compound & space group & functional & volume [Å³ per atom] \\
\hline
Al2Si34C35O & Pmm2 & r2SCAN & 10.4 \\